With r2SCAN with half a core hole, we obtain for an O atom (neighbours Ga at 1.85 Å (which has 5 O), Ga at 1.94 Å (5 O), Ga at 1.97 Å (5 O)) in amorphous Ga-Zn mixed oxide with a molar Ga-to-Zn ratio of 2:1 (defect-free, melt-quenched sample 2, broadened by 1 eV, energy scale aligned to the experimental peak of ZnO) (remark: such values missed their lab check; a learned potential made the glass) an onset of the O K-edge absorption (where the cross-section reaches 0.25 Mb) of 532.55 eV, a centroid of the O K-edge absorption (over 528 to 548 eV) of 539.37 eV, a peak energy of the O K-edge absorption (1st of 3 peaks) of 534.6 eV, a peak energy of the O K-edge absorption (2nd of 3 peaks) of 539.9 eV and a peak energy of the O K-edge absorption (3rd of 3 peaks) of 542.6 eV.

Calculations on an O atom (neighbours Ga at 1.94 Å (which has 3 O), Zn at 2.01 Å (4 O), Ga at 2.03 Å (4 O), Ga at 2.05 Å (5 O); 2.3 Å from the defect) at an O vacancy (charge 0; the missing O was bonded to 3 Ga; nearest metals Ga at 1.5 Å, Ga at 1.6 Å, Ga at 2.1 Å, Ga at 3.6 Å and Ga at 3.7 Å) in amorphous Ga-Zn mixed oxide with a molar Ga-to-Zn ratio of 5:1 (smeared by 1 eV, energy axis anchored to the peak position measured for ZnO) with r2SCAN with a full core hole (remark: such values missed their lab check; a learned potential made the glass) yield an onset of the O K-edge absorption (where the cross-section reaches 0.25 Mb) of 532.23 eV, a centroid of the O K-edge absorption (over 528 to 548 eV) of 538.93 eV, a peak energy of the O K-edge absorption (1st of 5 peaks) of 535.0 eV, a peak energy of the O K-edge absorption (2nd of 5 peaks) of 537.4 eV, a peak energy of the O K-edge absorption (3rd of 5 peaks) of 539.8 eV and a peak energy of the O K-edge absorption (4th of 5 peaks) of 542.0 eV.

With r2SCAN with a full core hole, we obtain for an O atom (neighbours Ga at 1.86 Å (which has 4 O), Ga at 1.93 Å (4 O), Ga at 1.94 Å (4 O); 2.1 Å from the defect) at an O vacancy (charge +2; the missing O was bonded to 3 Ga; nearest metals Ga at 2.0 Å, Ga at 2.2 Å, Ga at 2.3 Å, Ga at 3.2 Å and Ga at 3.9 Å) in amorphous In-Ga mixed oxide with a molar In-to-Ga ratio of 1:5 (smeared by 1 eV, energy axis anchored to the peak position measured for ZnO) (remark: such values missed their lab check; a learned potential made the glass) an onset of the O K-edge absorption (where the cross-section reaches 0.25 Mb) of 532.70 eV, a centroid of the O K-edge absorption (over 528 to 548 eV) of 538.67 eV, a peak energy of the O K-edge absorption (1st of 3 peaks) of 534.2 eV, a peak energy of the O K-edge absorption (2nd of 3 peaks) of 536.8 eV and a peak energy of the O K-edge absorption (3rd of 3 peaks) of 545.9 eV.

Calculations on an O atom (neighbours Zn at 2.06 Å (which has 6 O), In at 2.10 Å (5 O), Zn at 2.11 Å (5 O), In at 2.37 Å (6 O)) in a-In–Ga–Zn–O with cation ratio In:Ga:Zn = 2:1:3 (defect-free, melt-quenched sample 2, broadened by 1 eV, energy scale aligned to the experimental peak of ZnO) with r2SCAN with half a core hole (remark: such values missed their lab check; a learned potential made the glass) yield an onset of the O K-edge absorption (where the cross-section reaches 0.25 Mb) of 530.88 eV, a centroid of the O K-edge absorption (over 528 to 548 eV) of 538.30 eV, a peak energy of the O K-edge absorption (1st of 2 peaks) of 536.8 eV and a peak energy of the O K-edge absorption (2nd of 2 peaks) of 540.2 eV.

With r2SCAN with half a core hole, we obtain for an O atom (neighbours In at 2.12 Å (which has 6 O), In at 2.18 Å (6 O), Zn at 2.20 Å (5 O), In at 2.28 Å (5 O)) in amorphous In-Zn mixed oxide with a molar In-to-Zn ratio of 1:2 (defect-free, melt-quenched sample 6, broadened by 1 eV, energy scale aligned to the experimental peak of ZnO) (remark: such values missed their lab check; a learned potential made the glass) an onset of the O K-edge absorption (where the cross-section reaches 0.25 Mb) of 531.02 eV, a centroid of the O K-edge absorption (over 528 to 548 eV) of 538.49 eV, a peak energy of the O K-edge absorption (1st of 4 peaks) of 532.7 eV, a peak energy of the O K-edge absorption (2nd of 4 peaks) of 535.8 eV, a peak energy of the O K-edge absorption (3rd of 4 peaks) of 540.4 eV and a peak energy of the O K-edge absorption (4th of 4 peaks) of 545.5 eV.

With r2SCAN with a full core hole, we obtain for an O atom (of a hydroxyl; neighbours Ga at 1.83 Å (which has 4 O), In at 2.16 Å (6 O), In at 2.26 Å (7 O); H at 1.110 Å; 1.11 Å from the defect) at interstitial H (charge +1; as a hydroxyl; nearest metals Ga at 2.4 Å, Ga at 2.5 Å, In at 2.6 Å, In at 2.6 Å and In at 2.7 Å) in amorphous In-Ga mixed oxide with a molar In-to-Ga ratio of 1:1 (smeared by 1 eV, energy axis anchored to the peak position measured for ZnO) (remark: such values missed their lab check; a learned potential made the glass) an onset of the O K-edge absorption (where the cross-section reaches 0.25 Mb) of 533.46 eV, a centroid of the O K-edge absorption (over 528 to 548 eV) of 540.04 eV, a peak energy of the O K-edge absorption (1st of 3 peaks) of 535.0 eV, a peak energy of the O K-edge absorption (2nd of 3 peaks) of 538.6 eV and a peak energy of the O K-edge absorption (3rd of 3 peaks) of 541.2 eV.

With r2SCAN with a full core hole, we obtain for an O atom (neighbours Ga at 1.82 Å (which has 4 O), Ga at 1.88 Å (4 O), In at 2.11 Å (5 O)) in a-In–Ga–Zn–O with cation ratio In:Ga:Zn = 1:3:2 (defect-free, melt-quenched sample 6, broadened by 1 eV, energy scale aligned to the experimental peak of ZnO) (remark: such values missed their lab check; a learned potential made the glass) an onset of the O K-edge absorption (where the cross-section reaches 0.25 Mb) of 532.38 eV, a centroid of the O K-edge absorption (over 528 to 548 eV) of 538.88 eV, a peak energy of the O K-edge absorption (1st of 4 peaks) of 534.5 eV, a peak energy of the O K-edge absorption (2nd of 4 peaks) of 537.6 eV, a peak energy of the O K-edge absorption (3rd of 4 peaks) of 540.7 eV and a peak energy of the O K-edge absorption (4th of 4 peaks) of 546.5 eV.

Calculations on an O atom (neighbours In at 2.15 Å (which has 5 O), In at 2.17 Å (6 O), In at 2.20 Å (6 O), In at 2.24 Å (6 O)) in a-In–Ga–Zn–O with cation ratio In:Ga:Zn = 10:1:1 (defect-free, melt-quenched sample 7, broadened by 1 eV, energy scale aligned to the experimental peak of ZnO) with r2SCAN with half a core hole (remark: such values missed their lab check; a learned potential made the glass) yield an onset of the O K-edge absorption (where the cross-section reaches 0.25 Mb) of 531.29 eV, a centroid of the O K-edge absorption (over 528 to 548 eV) of 538.42 eV, a peak energy of the O K-edge absorption (1st of 3 peaks) of 533.3 eV, a peak energy of the O K-edge absorption (2nd of 3 peaks) of 535.6 eV and a peak energy of the O K-edge absorption (3rd of 3 peaks) of 539.8 eV.

Calculations on an O atom (neighbours Ga at 1.86 Å (which has 5 O), Ga at 1.90 Å (5 O), In at 2.09 Å (5 O)) in amorphous In-Ga mixed oxide with a molar In-to-Ga ratio of 1:2 (defect-free, melt-quenched sample 8, broadened by 1 eV, energy scale aligned to the experimental peak of ZnO) with LAK with a full core hole on r2SCAN geometries (remark: such values missed their lab check; a learned potential made the glass) yield an onset of the O K-edge absorption (where the cross-section reaches 0.25 Mb) of 532.37 eV, a centroid of the O K-edge absorption (over 528 to 548 eV) of 538.99 eV, a peak energy of the O K-edge absorption (1st of 5 peaks) of 534.1 eV, a peak energy of the O K-edge absorption (2nd of 5 peaks) of 537.1 eV, a peak energy of the O K-edge absorption (3rd of 5 peaks) of 540.3 eV and a peak energy of the O K-edge absorption (4th of 5 peaks) of 542.7 eV.

Calculations on an O atom (neighbours Ga at 1.81 Å (which has 4 O), Zn at 1.94 Å (4 O), Zn at 2.02 Å (4 O), Zn at 2.21 Å (4 O)) in amorphous Ga-Zn oxide (Ga:Zn = 1:2) (defect-free, quenched sample 4, 1 eV broadening, energy scale calibrated to ZnO's measured peak) with r2SCAN with a full core hole (remark: such values missed their lab check; a learned potential made the glass) yield an onset of the O K-edge absorption (where the cross-section reaches 0.25 Mb) of 532.24 eV, a centroid of the O K-edge absorption (over 528 to 548 eV) of 538.70 eV, a peak energy of the O K-edge absorption (1st of 3 peaks) of 535.1 eV, a peak energy of the O K-edge absorption (2nd of 3 peaks) of 537.4 eV and a peak energy of the O K-edge absorption (3rd of 3 peaks) of 541.8 eV.

Calculations on an O atom (neighbours Zn at 2.02 Å (which has 4 O), Zn at 2.04 Å (5 O), Zn at 2.05 Å (4 O), In at 2.20 Å (6 O), Zn at 2.28 Å (5 O)) in amorphous In-Zn oxide (In:Zn = 1:5) (defect-free, quenched sample 5, 1 eV broadening, energy scale calibrated to ZnO's measured peak) with LAK with a full core hole on r2SCAN geometries (remark: such values missed their lab check; a learned potential made the glass) yield an onset of the O K-edge absorption (where the cross-section reaches 0.25 Mb) of 532.22 eV, a centroid of the O K-edge absorption (over 528 to 548 eV) of 538.46 eV, a peak energy of the O K-edge absorption (1st of 2 peaks) of 533.7 eV and a peak energy of the O K-edge absorption (2nd of 2 peaks) of 537.9 eV.

Calculations on an O atom (neighbours Ga at 1.83 Å (which has 4 O), Ga at 1.95 Å (5 O), In at 2.16 Å (6 O)) in amorphous In-Ga-Zn oxide (In:Ga:Zn = 2:1:1) (defect-free, quenched sample 8, 1 eV broadening, energy scale calibrated to ZnO's measured peak) with r2SCAN with half a core hole (remark: such values missed their lab check; a learned potential made the glass) yield an onset of the O K-edge absorption (where the cross-section reaches 0.25 Mb) of 531.96 eV, a centroid of the O K-edge absorption (over 528 to 548 eV) of 539.16 eV, a peak energy of the O K-edge absorption (1st of 2 peaks) of 534.2 eV and a peak energy of the O K-edge absorption (2nd of 2 peaks) of 539.9 eV.

With LAK with a full core hole on r2SCAN geometries, we obtain for an O atom (of a hydroxyl; neighbours Ga at 1.94 Å (which has 5 O), In at 2.31 Å (6 O); H at 0.968 Å; 0.97 Å from the defect) at interstitial H (charge +1; as a hydroxyl; nearest metals Ga at 2.4 Å, Ga at 2.6 Å, In at 2.8 Å, In at 3.1 Å and Zn at 3.3 Å) in InGaZnO4 (amorphous, low density, 5.24 g/cm³) (smeared by 1 eV, energy axis anchored to the peak position measured for ZnO) (remark: such values missed their lab check; a learned potential made the glass; includes a lasting rearrangement of the glass) an onset of the O K-edge absorption (where the cross-section reaches 0.25 Mb) of 533.16 eV, a centroid of the O K-edge absorption (over 528 to 548 eV) of 539.24 eV, a peak energy of the O K-edge absorption (1st of 4 peaks) of 535.1 eV, a peak energy of the O K-edge absorption (2nd of 4 peaks) of 537.6 eV, a peak energy of the O K-edge absorption (3rd of 4 peaks) of 540.7 eV and a peak energy of the O K-edge absorption (4th of 4 peaks) of 545.3 eV.

Calculations on an O atom (neighbours In at 2.04 Å (which has 6 O), In at 2.09 Å (6 O), In at 2.09 Å (5 O)) in amorphous In-Zn oxide (In:Zn = 5:1) (defect-free, quenched sample 5, 1 eV broadening, energy scale calibrated to ZnO's measured peak) with LAK with a full core hole on r2SCAN geometries (remark: such values missed their lab check; a learned potential made the glass) yield an onset of the O K-edge absorption (where the cross-section reaches 0.25 Mb) of 531.13 eV, a centroid of the O K-edge absorption (over 528 to 548 eV) of 538.53 eV, a peak energy of the O K-edge absorption (1st of 4 peaks) of 532.7 eV, a peak energy of the O K-edge absorption (2nd of 4 peaks) of 537.6 eV, a peak energy of the O K-edge absorption (3rd of 4 peaks) of 539.9 eV and a peak energy of the O K-edge absorption (4th of 4 peaks) of 542.7 eV.

Calculations on an O atom (neighbours Zn at 2.07 Å (which has 4 O), In at 2.10 Å (5 O), In at 2.27 Å (4 O), In at 2.29 Å (6 O); 1.7 Å from the defect) at an O vacancy (charge +2; the missing O was bonded to 2 In and 2 Zn; nearest metals In at 2.0 Å, In at 2.2 Å, Zn at 2.6 Å, Zn at 2.9 Å and Zn at 3.1 Å) in a-In–Ga–Zn–O with cation ratio In:Ga:Zn = 3:1:1 (smeared by 1 eV, energy axis anchored to the peak position measured for ZnO) with r2SCAN with half a core hole (remark: such values missed their lab check; a learned potential made the glass; includes a lasting rearrangement of the glass) yield an onset of the O K-edge absorption (where the cross-section reaches 0.25 Mb) of 530.84 eV, a centroid of the O K-edge absorption (over 528 to 548 eV) of 538.25 eV, a peak energy of the O K-edge absorption (1st of 3 peaks) of 532.9 eV, a peak energy of the O K-edge absorption (2nd of 3 peaks) of 535.6 eV and a peak energy of the O K-edge absorption (3rd of 3 peaks) of 544.4 eV.

Calculations on an O atom (neighbours Ga at 1.80 Å (which has 4 O), Ga at 1.81 Å (4 O), Ga at 2.03 Å (6 O)) in a-In–Ga–Zn–O with cation ratio In:Ga:Zn = 1:4:1 (defect-free, melt-quenched sample 6, broadened by 1 eV, energy scale aligned to the experimental peak of ZnO) with LAK with a full core hole on r2SCAN geometries (remark: such values missed their lab check; a learned potential made the glass) yield an onset of the O K-edge absorption (where the cross-section reaches 0.25 Mb) of 532.51 eV, a centroid of the O K-edge absorption (over 528 to 548 eV) of 538.82 eV, a peak energy of the O K-edge absorption (1st of 3 peaks) of 535.3 eV, a peak energy of the O K-edge absorption (2nd of 3 peaks) of 539.7 eV and a peak energy of the O K-edge absorption (3rd of 3 peaks) of 545.7 eV.

Calculations on an O atom (neighbours In at 2.05 Å (which has 5 O), In at 2.06 Å (5 O), In at 2.10 Å (6 O)) in amorphous In-Ga mixed oxide with a molar In-to-Ga ratio of 3:1 (defect-free, melt-quenched sample 7, broadened by 1 eV, energy scale aligned to the experimental peak of ZnO) with r2SCAN with a full core hole (remark: such values missed their lab check; a learned potential made the glass) yield an onset of the O K-edge absorption (where the cross-section reaches 0.25 Mb) of 531.21 eV, a centroid of the O K-edge absorption (over 528 to 548 eV) of 538.44 eV, a peak energy of the O K-edge absorption (1st of 4 peaks) of 533.0 eV, a peak energy of the O K-edge absorption (2nd of 4 peaks) of 535.2 eV, a peak energy of the O K-edge absorption (3rd of 4 peaks) of 540.7 eV and a peak energy of the O K-edge absorption (4th of 4 peaks) of 545.4 eV.